Calculations on Na₂GeO₃ (Cmc2₁) with Boltzmann equation in r²SCAN yield an off-diagonal fraction κ_OD/κ_L at room temperature (BTE, r2SCAN) of 7.77 %, a κ_L,max/κ_L,min at room temperature (r2SCAN, BTE) of 1.43, a 300 K lattice thermal conductivity (LTC) in the lowest-κ direction from r2SCAN Boltzmann transport calculations of 4.31 W/(m K), an average relative linewidth ⟨Γ/ω⟩ at room temperature from the r2SCAN phonon Boltzmann equation of 2.71 % and a r2SCAN direction-averaged lattice thermal conductivity κ_L at room temperature of 4.99 W/(m K). With HSE06, we obtain for Cs₂SnSe₃ (C2/m) a calculated energy band gap of 2.81 eV.